Calculated properties

amorphous indium zinc oxide with an atomic In:Zn ratio of 1:1, O atom (bonded to 1 In and 4 Zn at 1.94 to 2.36 Å), sample 3, generated by quenching, no defect introduced
functional: r²SCAN with semicore states
remark: such values missed their lab check; a learned potential made the glass
nuclear quadrupole coupling constant C_Q of ¹⁷O: 3.06 MHz

Lu$_{5}$Ge$_{3}$C [P6$_{3}$/mcm], at the r2SCAN equilibrium geometry
functional: r²SCAN
ρ₀λ product along a (constant mean free path approximation): 52.4 ×10⁻¹⁶ Ω m²
(ρ₀λ)_c, constant mean free path: 13.9 ×10⁻¹⁶ Ω m²
ρλ product (constant mean free path, from the direction-averaged conductivity): 27.2 ×10⁻¹⁶ Ω m²